r2SCAN+rVV10//rev-vdW-DF2 predicts that RuH(ads) → Ru(ads) + H(ads) on mixed Al/Ru-terminated RuAl(110) (remark: this method puts whole depositions too far uphill; the slab's lower magnetic state isn't used) has a reaction energy with each species adsorbed separately of -0.40 eV.
r2SCAN+rVV10//rev-vdW-DF2 predicts that the reaction Si(CH3)2(N(C(CH3)(NCH3))(CH3))* → Si(CH3)(N(C(CH3)(NCH3))(CH3))* + CH3* on Co(0001) (remark: not checked against measurements) has a reaction energy with each species adsorbed separately of 0.08 eV.
RPBE//rev-vdW-DF2 gives SiH3CH3* → SiH2CH3* + H* over Si-terminated NbSi2(10-12) in the presence of 7.8 CH3O per nm² (1.53 nm² cell) (remark: not checked against measurements; the surface itself rearranges; an adsorbed state may be short-lived) a reaction energy with each species adsorbed separately of 1.45 eV.
optB88-vdW//rev-vdW-DF2 predicts that *CH3N(CH3)CH2CH decomposition to *N(CH3)2 + *CH2CH over the Ni/Si-terminated (010) facet of NiSi (lattice constants b < a < c) (remark: not checked against measurements) has a reaction energy with each species adsorbed separately of -0.39 eV.
RPBE//rev-vdW-DF2 predicts that the reaction N2O* → N2* + O* on Ru(0001) precovered with 1.3 cod per nm² (1.59 nm² cell, cod: 1,5-cyclooctadiene) (remark: not checked against measurements) has a reaction energy with each species adsorbed separately of -2.99 eV.
optB88-vdW//rev-vdW-DF2 gives CH3NCH* + O* -> CH3NC* + OH* on Ni (111) (remark: not checked against measurements) a reaction energy with each species adsorbed separately of -0.01 eV.
ωB97M-V//r2SCAN+rVV10 gives the reaction SiH3* → SiH2* + H* (decomposition of an adsorbed fragment; the group's H moves to a surface As atom that is three or more bonds from its site, and its Si atom bonds to a surface Ga atom that is two bonds from its site) at a threefold atom at the trench's edge and the dimer atom that it bears (Ga-SiH3 and As-H) on otherwise clean GaAs(001) with the β2(2×4) reconstruction (2.55 nm² cell) (remark: not checked against measurements) a reaction energy (ΔE_rxn) of 0.98 eV.
r2SCAN+rVV10//rev-vdW-DF2 gives Rh(c-CCH2CH2CHCHCH2CH2CH)* → Rh* + c-CCH2CH2CHCHCH2CH2CH* on Rh(100) (remark: this method puts whole depositions too far uphill) a reaction energy with each species adsorbed separately of 0.12 eV.
rev-vdW-DF2 predicts that the reaction CCF* → CF* + C* on Ir(100) (remark: not checked against measurements) has a reaction energy with each species adsorbed separately of -0.80 eV.
r2SCAN+rVV10//rev-vdW-DF2 predicts that the reaction CHOH* → COH* + H* on Al-terminated NiAl(100) (remark: not checked against measurements) has a reaction energy with each species adsorbed separately of 0.46 eV.
rev-vdW-DF2//r2SCAN+rVV10 gives the reaction OH* + H* → O* + H2(g) (elimination from an adsorbed fragment; the group's H leaves with the other site's H, and its O atom bonds to that site) at two bonded surface atoms (Ga-OH and N-H) on otherwise bare GaN(10-10) (1.32 nm² cell) (remark: not checked against measurements) an overall reaction energy, products separated of 4.24 eV, a ΔE(ads. products), pre-desorption reaction energy of 4.09 eV and a desorption energy of the gas-phase product of 0.15 eV.
HSE06-D3(BJ)//r2SCAN+rVV10 predicts that the etch step NF3(g) → F (on 1 C) + NF2 (near the surface, with no covalent bond to it) (NF3 breaking its N-F bond) on bare diamond(100), with symmetric dimers (2×1) (1.01 nm² cell) (remark: not checked against measurements; a structure isn't fully relaxed; r2SCAN+rVV10's magnetism here may be an artefact) has a relative energy of the product (separated reactants = 0) of -2.05 eV.
HSE06-D3(BJ)//r2SCAN+rVV10 gives the ligand transfer Cl* + Al(CH3)3 → CH3* + AlCl(CH3)2, which hands CH3 to a top Co atom (originally bonded to 5 Cl) on CoCl2(10-14) surface (1.49 nm² cell) (remark: not checked against measurements; its electronic state is in doubt) a reaction energy before product desorption, relative to the separated reactants of 0.01 eV and a desorption energy of the volatile product of 0.75 eV.
rev-vdW-DF2 gives the reaction Al(CH3CH(CH2)CH3)2(hfac)* → Al(CH3CH(CH2)CH3)(hfac)* + CH3CH(CH2)CH3* on Al/Cu-terminated θ-CuAl2(101) (hfac: hexafluoroacetylacetonate) (remark: this method puts whole depositions too far uphill; the surface itself rearranges) a reaction energy with each species adsorbed separately of -0.53 eV.
rev-vdW-DF2 gives Al(CH3)(ads) → Al(ads) + CH3(ads) on Pt(111) (remark: this method puts whole depositions too far uphill) a reaction energy with each species adsorbed separately of 0.55 eV.
HSE06-D3(BJ)//r2SCAN+rVV10 gives the ligand transfer O* + CF4 → O-CF3* + F*, which hands F to a top Y atom (originally bonded to 5 O) on bare bixbyite Y2O3(111) (1.94 nm² cell) (remark: not checked against measurements; the ligand ends on another atom) an energy of reaction, separated reactants to product of -3.23 eV.
RPBE//r2SCAN+rVV10 predicts that the etch step *PH2 + *PH → *P + PH3(g) (PH3 forming from PH2 and a neighbouring PH; once the site has reacted with 3 HCl) on adsorbate-free InP(110) (1.47 nm² cell) (remark: not checked against measurements; other bonds change too; the initial surface may have a lower form; the reference surface relaxed to a lower form) has a ΔE of reaction to fully separated products, at the best site located of 0.39 eV.
RPBE//rev-vdW-DF2 gives the reaction SiH2I2* → SiHI2* + H* on Ni-terminated δ-Ni2Si(100) (axes b < a < c) precovered with 13.4 Si per nm² (1.05 nm² cell) (remark: not checked against measurements; the surface itself rearranges) a reaction energy with each species adsorbed separately of -1.47 eV.
HSE06-D3(BJ)//r2SCAN+rVV10 predicts that the reaction GeCl3* + H* → GeCl2* + HCl(g) (elimination from an adsorbed fragment; the group's Cl leaves with the other site's H) at the two atoms of one dimer (Si-GeCl3 and Si-H) on otherwise H-passivated Si(001)-(2 × 1) surface (2.36 nm² cell) (remark: not checked against measurements; the path's product lies well above the lowest) has an energy of reaction including desorption of the gaseous product of 3.09 eV, a ΔE to the adsorbed products (before desorption) of 2.71 eV and an E_des of the gas-phase product of 0.38 eV.
r2SCAN+rVV10 gives the reaction GaCl(g) + H* → GaHCl* (insertion in a surface bond) at a surface Al atom on hydrogen-covered AlN(0001) (H on three top atoms in four, 1.00 nm² cell) (remark: not checked against measurements; other bonds change too) a product energy referenced to the separated reactants of -2.48 eV.
r2SCAN+rVV10//rev-vdW-DF2 gives the reaction Al(N(CH3)2)(MeCp)* → Al(N(CH3)2)* + (MeCp)* on Al-terminated D023-ZrAl3(110) (remark: this method puts whole depositions too far uphill) a reaction energy with each species adsorbed separately of 0.46 eV.
r2SCAN+rVV10//rev-vdW-DF2 gives the reaction AlH(CH3)2* + CuI* → AlH(CH3)2I* + Cu* on Al/Cu-terminated η2-CuAl(001) (axes b < c < a) (remark: this method puts whole depositions too far uphill) a reaction energy with each species adsorbed separately of 0.85 eV.
RPBE//r2SCAN+rVV10 predicts that the reaction CH3* + H* → CH4(g) (recombinative desorption) at two top atoms that face each other across a trough (In-CH3 and Sb-H) on otherwise clean InSb(110) (1.80 nm² cell) (remark: not checked against measurements) has an overall reaction energy, products separated of -1.41 eV, a ΔE(ads. products), pre-desorption reaction energy of -1.29 eV and a desorption energy of the gas-phase product of -0.12 eV.
optB88-vdW//rev-vdW-DF2 gives the decomposition of Si3H8* to SiH3SiHSiH3* + H* over silicon-terminated Mo3Si(110) with preadsorbed bromine (7.4 atoms/nm²) (1.35 nm² cell) (remark: not checked against measurements; it may split as it lands; the layer rearranges into a higher form than its reference, and a lower one may exist) a reaction energy with each species adsorbed separately of 0.91 eV.
RPBE//rev-vdW-DF2 gives SiBrN(CH3)2(a) → N(CH3)2(a) + SiBr(a) at the Si-terminated Mo5Si3(110) surface (remark: not checked against measurements) a reaction energy with each species adsorbed separately of -0.21 eV.
RPBE//r2SCAN+rVV10 predicts that the reaction W(CO)5* → W(CO)4* + CO* (further dissociation; following W(CO)6 → W(CO)5* + CO*; the grafted W is bonded to three Al of the surface) on Al(111) surface, no adsorbates or surface termination groups (1.10 nm² cell) (remark: not checked against measurements) has a reaction energy (ΔE_rxn) of 0.65 eV and a ΔEr to the product at the lowest-energy site found of 0.51 eV.
r2SCAN on r2SCAN+rVV10 geometries gives the reaction Al-O + CH3OH → Al-OCH3 + H-O of one molecule with one Al-O bond in amorphous LaAlO3 network (at one 1.78 Å bond picked for a low transition state and for a low product, with the attacked Al bonded to 4 O, and the leaving O to 3 Al and 1 La at angles of 91°, 92° and 175° to the bond) (remark: the same calculation in r2SCAN+rVV10 missed its lab check on reaction energies; a learned potential made the glass; other bonds change too; the search is unsure in glasses with a metal; the attacked bond doesn't fully break) an overall reaction energy from the free gas molecule and guest-free glass to the product (negative if downhill) of -0.12 eV.
HSE06-D3(BJ)//r2SCAN+rVV10 predicts that the reaction F* + H* → HF(g) (recombinative desorption) at neighbouring atoms of two dimers in one row (Ge-F and Ge-H) on H-terminated Ge(001)-(2×1) except at the reaction site (2.56 nm² cell) (remark: not checked against measurements) has an overall reaction energy, products separated of 1.89 eV, a ΔE(ads. products), pre-desorption reaction energy of 1.55 eV and a desorption energy of the gas-phase product of 0.35 eV.
rev-vdW-DF2 predicts that the hexagonal MoSi2(10-11) surface reaction Si3H8(ad) + Br(ad) → SiH3SiH2SiH2(ad) + HBr(ad) (Si termination) (remark: not checked against measurements; the surface itself rearranges; a bond is so stretched that an adsorbate may be little more than its pieces) has a reaction energy with each species adsorbed separately of 0.37 eV.
rev-vdW-DF2 gives the reaction HfH(NH2)(Cp)* → HfH(NH2)* + (Cp)* on Hf/N-terminated HfN(100) (remark: this method puts whole depositions too far uphill) a reaction energy with each species adsorbed separately of 0.91 eV.
RPBE//rev-vdW-DF2 predicts that C2H2* scission to CHC* + H* on Si-terminated ZrSi2 (021) (axis convention c < a < b) (remark: not checked against measurements) has a reaction energy with each species adsorbed separately of 0.35 eV.
r2SCAN on r2SCAN+rVV10 geometries predicts that the reaction La-O + H2 → La-H + H-O of one molecule with one La-O bond in amorphous La2Si2O7 network (at one 2.43 Å bond picked as typical, with the attacked La bonded to 8 O, and the leaving O to 1 Si and 2 La at angles of 108° and 157° to the bond) (remark: the same calculation in r2SCAN+rVV10 missed its lab check on reaction energies; a learned potential made the glass; other bonds change too; the search is unsure in glasses with a metal; the attacked bond doesn't fully break) has an overall reaction energy from the free gas molecule and guest-free glass to the product (negative if downhill) of 1.76 eV.